Computed values

Q: What does DFT (LDA) give for C4H4BI3N2 in No. 2?
A: The theoretical direct gap Eg,dir is 1.434 eV.

Q: What does evGW@r2SCAN give for SrGaAlS4 in No. 125?
A: The theoretical direct gap Eg,dir is 5.290 eV.

Q: What does PBEsol+D3(BJ) give for C4H8I4Sn in No. 114 ((110) in-plane biaxial strain of +1%)?
A: The theoretical direct gap Eg,dir is 3.065 eV.

Q: What does TASK give for RhBiSe in No. 198 (external pressure of 3 GPa)?
A: The theoretical direct gap Eg,dir is 0.899 eV.

In the lab, SiC (cubic, F-43m) shows a smallest direct gap of 6.0 eV (300 K).
Task: estimate the r2SCAN0 result for 6H-silicon carbide.
Answer: theoretical direct gap Eg,dir 5.192 eV

Q: What does r2SCANh give for MgLi2SiTe4 in I-42m?
A: The theoretical direct gap Eg,dir is 2.372 eV.

Task: estimate the r2SCAN+D3(BJ)-ATM result for InGaAlSb3 in No. 8 (uniaxial strain ε = +1.5% along [001]).
Answer: theoretical direct gap Eg,dir 0.634 eV

Task: estimate the LC-ωPBE result for ordered Ga0.2Al0.8As0.8Sb0.2 in No. 44 ((001) in-plane biaxial strain of +1.5%) (remark: doubtful: the k-mesh, or the interpolation on it, may be too coarse).
Answer: theoretical direct gap Eg,dir 7.116 eV